First-principles data

AM05 predicts that Mo2Nb4Ta3 in P-3m1 (fixed Nb4W3Mo2 cell) has an electronic DOS in a window of about ±0.2 eV centered on the Fermi energy of 1.001 states/eV per atom.